the aqueous cleavage of the Si-O bond of Si(OH)3-OC2H5 (a cluster model of deposited SiO2) by water (helped by H3PO4) (microsolvated by 3 extra waters, 1 mol/L etchant, associative route) was studied in r2SCAN-D4/SMD//B3LYP-D4 (remark: this method missed its lab check), where its ΔG(separated reactants → reactant complex) at 25 °C equals 9.8 kJ mol⁻¹, its G_rel of the 1st intermediate (adduct, T = 25 °C, referenced to separated reactants) equals 58.6 kJ mol⁻¹, its G_rel of the 2nd TS (H transfer, 25 °C, reference: reactants at infinite separation) equals 53.3 kJ mol⁻¹, its G_rel of intermediate 2 (adduct, 25 °C, reference: reactants at infinite separation) equals 60.7 kJ mol⁻¹ and its Gibbs free energy change from the separated reactants to the product complex at 25 °C equals -1.3 kJ mol⁻¹.